DFT results

[r2SCAN] hydrogen interstitial near the heterointerface of an amorphous Al2O3 film on amorphous In3GaZn2O8, 0.5 Å into the amorphous In3GaZn2O8 from interface 1, bonded to 1 O at charge +1, bonded to 1 In + 1 Zn at charge -1 (remark: one site in one model; shallow levels aren't counted; its depth differs with its charge): stable charge across the gap of amorphous In3GaZn2O8 = 1 e
[r2SCAN] near-interface Al_In in an a-HfO2/a-In3GaZn2O8 stack, 6.9 Å into the amorphous In3GaZn2O8 from interface 1 (remark: one site in one model; shallow levels aren't counted; includes a wider rearrangement of the stack): stable charge across the gap of amorphous In3GaZn2O8 = 0.00 e